thermal ALD of MoSi2 on Mo/Si-terminated tetragonal MoSi2(110) from MoCl4, then SiH4, then H2, doses: 10 Pa for 2 s then 100 Pa for 10 s then 100 Pa for 10 s, with 5 s purges | a mean-field microkinetic model on RPBE//rev-vdW-DF2 (worse than guessing on published processes) (remark: this model missed its lab check; self-limited growth; the amount may depend on the film's assumed reach) | net Mo growth per cycle (300 °C): 12 atoms/nm² | net Si growth per cycle (300 °C): 24 atoms/nm² | net Mo growth per cycle (400 °C): 13 atoms/nm² | net Si growth per cycle (400 °C): 27 atoms/nm²
thermal ALD of Mo on Mo(111) from MoO2(acac)2, then O3, doses: 10 Pa for 2 s then 100 Pa for 10 s, with 5 s purges, acac: acetylacetonate | a mean-field microkinetic model on r²SCAN+rVV10//rev-vdW-DF2 (worse than guessing on published processes) (remark: this model missed its lab check; the precursor already loosens a ligand as it lands; the model has no sink for the precursor's carbon, so any that stays limits growth; saturation is unsure, as dense layers rebuild the surface; no growth of Mo, with solid C favoured; that may be false, as this functional puts deposition too far uphill) | net Mo growth per cycle (200 °C): 0.00 atoms/nm² | net Mo growth per cycle (300 °C): 0.00 atoms/nm² | net Mo growth per cycle (400 °C): 0.00 atoms/nm²